Ir3Pt in Pmmn, (001) surface, 10.9 Å film by GGA-PBEsol -> mean nearest-neighbor separation 2.628 Å, film thickness measured between the outermost atomic centers 9.241 Å, shortest nearest-neighbor distance 2.616 Å
CaF2-type CoSi<sub>2</sub> (111) surface, film thickness 12.4 Å by GGA-PBE -> mean nearest-neighbor separation 2.307 Å, film thickness measured between the outermost atomic centers 10.58 Å, shortest nearest-neighbor distance 2.291 Å
tetragonal NiCuAl<sub>2</sub> (110) surface in P4/mmm, film thickness 4.1 Å by GGA-PBEsol -> mean nearest-neighbor separation 2.462 Å, film thickness measured between the outermost atomic centers 2.141 Å, shortest nearest-neighbor distance 2.432 Å
TaVMoO<sub>8</sub>, 2D sheet by r2SCAN meta-GGA -> mean nearest-neighbor separation 1.753 Å, thickness t measured between outermost atomic centres 4.492 Å, a 3.694 Å, unit cell dimension b 18.95 Å, mean nearest-neighbor distance d<sub>NN</sub>(Ta) 1.709 Å
trigonal Pb<sub>3</sub>C<sub>2</sub>Ge (11-20) surface in P3m1, film thickness 6.0 Å by GGA-PBE -> mean nearest-neighbor separation 2.193 Å, film thickness measured between the outermost atomic centers 5.442 Å, shortest nearest-neighbor distance 1.283 Å
B1 ZrN (110) surface, film thickness 6.5 Å by GGA-PBE -> mean nearest-neighbor separation 2.180 Å, film thickness measured between the outermost atomic centers 4.696 Å, shortest nearest-neighbor distance 2.163 Å
CuPt-ordered In<sub>2</sub>AsSb (11-20) surface, film thickness 4.5 Å by r2SCAN meta-GGA -> mean nearest-neighbor separation 2.651 Å, film thickness measured between the outermost atomic centers 3.099 Å, shortest nearest-neighbor distance 2.596 Å
rocksalt YN (110) surface in Fm-3m, film thickness 8.6 Å by GGA-PBEsol -> mean nearest-neighbor separation 2.311 Å, film thickness measured between the outermost atomic centers 6.650 Å, shortest nearest-neighbor distance 2.272 Å
MgZnO2 in P3m1, (11-20) surface, 4.9 Å film by GGA-PBEsol -> mean nearest-neighbor separation 1.902 Å, film thickness measured between the outermost atomic centers 3.283 Å, shortest nearest-neighbor distance 1.859 Å
trigonal In<sub>2</sub>GaSbAs<sub>2</sub> (11-20) surface in P3m1, film thickness 8.6 Å by GGA-PBEsol -> mean nearest-neighbor separation 2.580 Å, film thickness measured between the outermost atomic centers 7.643 Å, shortest nearest-neighbor distance 2.463 Å
PtNiGeSi in Pmc21, (010) surface, 5.9 Å film by GGA-PBEsol -> mean nearest-neighbor separation 2.324 Å, film thickness measured between the outermost atomic centers 4.367 Å, shortest nearest-neighbor distance 2.288 Å
monoclinic Co<sub>3</sub>Cu<sub>2</sub> (001) surface in C2/m, film thickness 7.9 Å by GGA-PBEsol -> mean nearest-neighbor separation 2.383 Å, film thickness measured between the outermost atomic centers 7.010 Å, shortest nearest-neighbor distance 2.352 Å
chalcopyrite AgInS<sub>2</sub> (110) surface in I-42d, film thickness 8.4 Å by r2SCAN meta-GGA -> mean nearest-neighbor separation 2.441 Å, film thickness measured between the outermost atomic centers 7.155 Å, shortest nearest-neighbor distance 2.365 Å
tetragonal CsPbBr<sub>3</sub> (100) surface in I4/mcm, film thickness 8.1 Å by GGA-PBEsol -> mean nearest-neighbor separation 2.996 Å, film thickness measured between the outermost atomic centers 6.885 Å, shortest nearest-neighbor distance 2.767 Å
monoclinic WMoSi<sub>4</sub> (100) surface in C2/m, film thickness 15.6 Å by DFT-LDA -> mean nearest-neighbor separation 2.549 Å, film thickness measured between the outermost atomic centers 14.10 Å, shortest nearest-neighbor distance 2.496 Å
rhombohedral BaYbPBr (11-20) surface in R3m, film thickness 6.7 Å by GGA-PBE -> mean nearest-neighbor separation 2.879 Å, film thickness measured between the outermost atomic centers 4.810 Å, shortest nearest-neighbor distance 2.730 Å
tetragonal Sr<sub>2</sub>TiSnO<sub>6</sub> (100) surface in I4/m, film thickness 8.5 Å by GGA-PBE -> mean nearest-neighbor separation 2.054 Å, film thickness measured between the outermost atomic centers 7.897 Å, shortest nearest-neighbor distance 1.760 Å
orthorhombic PbSe in Cmcm, 2D sheet, 2 layers thick by rev-vdW-DF2 -> mean nearest-neighbor separation 2.831 Å, thickness t measured between outermost atomic centres 8.846 Å, average interlayer distance d 5.995 Å
alpha-Bi2O3 in P21/c, (100) surface, 10.8 Å film by r2SCAN meta-GGA -> mean nearest-neighbor separation 2.156 Å, film thickness measured between the outermost atomic centers 10.06 Å, shortest nearest-neighbor distance 2.122 Å
monoclinic ZrTiO<sub>4</sub> (010) surface in Pc, film thickness 14.8 Å by DFT-LDA -> mean nearest-neighbor separation 1.901 Å, film thickness measured between the outermost atomic centers 14.26 Å, shortest nearest-neighbor distance 1.782 Å
Pb5Sb in R32, (10-10) surface, 6.9 Å film by GGA-PBEsol -> mean nearest-neighbor separation 3.156 Å, film thickness measured between the outermost atomic centers 4.566 Å, shortest nearest-neighbor distance 3.055 Å
CuSnO2 in P4mm, sheet, 2 layers by rev-vdW-DF2 -> mean nearest-neighbor separation 2.021 Å, thickness t measured between outermost atomic centres 6.045 Å, average interlayer distance d 4.477 Å
CuAgInSn in P3m1, (11-20) surface, 4.3 Å film by GGA-PBEsol -> mean nearest-neighbor separation 2.601 Å, film thickness measured between the outermost atomic centers 2.304 Å, shortest nearest-neighbor distance 2.578 Å
rhombohedral Cd<sub>5</sub>STe<sub>4</sub> (11-20) surface in R3m, film thickness 6.9 Å by GGA-PBE -> mean nearest-neighbor separation 2.727 Å, film thickness measured between the outermost atomic centers 5.109 Å, shortest nearest-neighbor distance 2.494 Å